According to Boltzmann equation in r²SCAN+U, MnAl2O4 spinel [Fd-3m] has a share of the lattice thermal conductivity that is tunnelling between modes at 300 K by the Boltzmann equation in r2SCAN+U of 3.65 % and a mean width of the phonons, as a share of their frequency, at 300 K by the Boltzmann equation in r2SCAN+U of 1.09 %.

At the Boltzmann equation in r²SCAN+U level, Ba2Cu7As6O24 [P-1] shows a share of the lattice thermal conductivity that is tunnelling between modes at 300 K by the Boltzmann equation in r2SCAN+U of 23.24 % and a mean width of the phonons, as a share of their frequency, in r2SCAN+U at 300 K of 2.7 %.

According to Boltzmann equation in r²SCAN+U, VPbO3 [P4mm] has a share of the lattice thermal conductivity that is tunnelling between modes at 300 K by the Boltzmann equation in r2SCAN+U of 1.51 % and a mean width of the phonons, as a share of their frequency, in r2SCAN+U at 300 K of 1.8 %.

At the Boltzmann equation in r²SCAN+U level, Gd2Mo3O12 [C2/c] shows a share of the lattice thermal conductivity that is tunnelling between modes at 300 K by the Boltzmann equation in r2SCAN+U of 39.71 % and a mean width of the phonons, as a share of their frequency, in r2SCAN+U at 300 K of 4.5 %.

According to Boltzmann equation in r²SCAN+U, trirutile NiSb2O6 has a share of the lattice thermal conductivity that is tunnelling between modes at 300 K by the Boltzmann equation in r2SCAN+U of 1.00 % and a mean width of the phonons, as a share of their frequency, at 300 K by the Boltzmann equation in r2SCAN+U of 0.80 %.

At the Boltzmann equation in r²SCAN+U level, KCrV2O7 [P2/c] shows a share of the lattice thermal conductivity that is tunnelling between modes at 300 K by the Boltzmann equation in r2SCAN+U of 10.15 % and a mean width of the phonons, as a share of their frequency, in r2SCAN+U at 300 K of 1.8 %.

At the Boltzmann equation in r²SCAN+U level, double perovskite WNiBa2O6 shows a share of the lattice thermal conductivity that is tunnelling between modes at 300 K by the Boltzmann equation in r2SCAN+U of 4.57 % and a mean width of the phonons, as a share of their frequency, at 300 K by the Boltzmann equation in r2SCAN+U of 1.36 %.